Computed values

We ran DFT (r2SCAN) on Ba$_2$Sr$_2$Be$_2$(CN$_2$)$_3$N$_2$ (space group No. 127) and found that its K$_0$ is 81 GPa.